Calculated properties

r2SCAN predicts that Ta4CdC3 in P63/mmc has a near-Fermi-level density of states (DOS, window half-width ≈ 0.4 eV) of 0.269 states/eV per atom.
HSE06+D3 predicts that triclinic C$_{10}$H$_6$O$_2$ in P-1 (remark: doubtful) has an orientationally averaged effective hole mass (harmonic average) of 1.804 mₑ.
DD-r²SCANH gives trigonal ScZrTaO$_6$ in P-31c a calculated band gap of 5.56 eV.
PBEsol gives tetragonal FePt$_2$ in I4$_1$/amd (remark: not the ground state) a magnetic moment per atom of 0.00 μB per atom.
PBEsol+DMFT predicts that tetragonal Fe$_7$Si in I4/mmm has a max. long-lived d moment (PM state) of 2.197 μ_B and a largest unscreened (instantaneous) d-shell local moment of 2.516 μ_B.
PBEsol predicts that tetragonal Ce$_2$Co$_2$SiGeH$_2$ in P4mm has an E$_f$ of -0.69 eV per atom.
PBEsol+DMFT gives trigonal BaFeS$_2$O$_8$ in P-3m1 (uniaxial strain ε = +0.75% along [0001]) a max. long-lived d moment (PM state) of 3.871 μ_B and a largest unscreened (instantaneous) d-shell local moment of 3.889 μ_B.
r²SCAN+rVV10 gives InSbS2 in R3m (+1.5% biaxial strain in the (0001) plane) (remark: doubtful) an average electron effective mass of 0.51 mₑ.
MS-PBEl predicts that tetragonal Nb$_3$Fe$_2$Au in P4/mmm has a magnetic moment per atom of 0.27 μB per atom.
MS-PBEl predicts that Sr5Ga5Sn in P-6m2 (remark: doubtful: it includes the strain energy of another functional's geometry) has an E$_f$ of -0.48 eV per atom.
PBEsol gives monoclinic HfTiZr$_2$O$_2$ in Pm (ordered Pm structure with 46% unlike-atom pairs) a V/N of 14.6 Å^3/atom.
rMS-RPBEl gives InVO4 in I41/a (+4.5% shear strain between [100] and [001]) (remark: doubtful) an orientationally averaged effective hole mass (harmonic average) of 1.846 mₑ.
EV93 gives SrH2F4 in Fddd (on the lattice of CaH2F4) a calculated band gap of 8.86 eV.
MACE-MPA-0+D3(BJ) (machine-learned potential) predicts that trigonal BaHfP$_2$O$_8$ in P-3m1 has a minimum optical phonon frequency ω$_{min}$ at the Γ point (imaginary modes negative) of -65.70 cm^-1.
GW (G0W0@r²SCAN) gives triclinic C$_{22}$H$_{24}$S$_2$ in P-1 a calculated minimum vertical band gap of 4.633 eV.
G0W0+BSE gives ZnTiF6 in Fm-3m (at 16 GPa) an E$_B$ of the lowest-lying direct exciton of 1.969 eV, an E$_X$ (lowest bright state) of 6.609 eV and an index of refraction at 589 nm (excitons included) of 1.540.
HSE06 predicts that orthorhombic Pd$_5$Ga in Pmmn has a calculated band gap of 0.00 eV.
PBEsol predicts that tetragonal NpGa$_3$ in P4/mmm (uniaxial strain ε = +2.25% along [110]) (remark: not the ground state) has a lattice parameter along the a axis of 4.223 Å, a lattice parameter c of 4.184 Å, a ρ$_{calc}$ of 9.934 g/cm3, an average distance from each atom to its closest neighbor of 2.948 Å, a minimum distance from Np to its nearest neighbors of 2.948 Å and a longest Np bond length in the first coordination shell of 3.023 Å.
rMS-RPBEl gives In6P4AsSb in P3m1 (-3% biaxial strain in the (0001) plane, other dimensions held) an elastic strain energy of 23.23 meV per atom and a mean biaxial stress (tension positive) of -4.587 GPa.
v2-sregTM predicts that VW3S3Se5 in P3m1 has a magnetic moment per atom of 0.07 μB per atom.
PBEsol predicts that rhombohedral Pt$_2$AgSn$_4$ in R-3m has a V/N of 21.8 Å^3/atom.
HSE06 predicts that La2SnO2 in I4/mmm has a C$_{33}$ of 92.94 GPa, a C$_{44}$ of 23.05 GPa, a Poisson's ratio (Hill) of 0.254, a polycrystalline longitudinal elastic wave velocity v$_l$ of 4.156 km/s, a S-wave velocity of the polycrystalline material of 2.388 km/s and an elastic-constant Debye temperature T$_D$ of 274.2 K.
r2SCAN predicts that monoclinic CdSnSTe in P2/m has an E$_f$ of -0.39 eV per atom.
PBEsol gives tetragonal IrCuHgGa in I-4m2 a V/N of 15.0 Å^3/atom.